Computed values

* InGaAlAs3 (P3m1): HSE06@PBE calculated band gap 0.89 eV
* ordered Sn0.125Ge0.125Si0.75 (Amm2), -1.6% [010] uniaxial strain: LAK calculated band gap 0.59 eV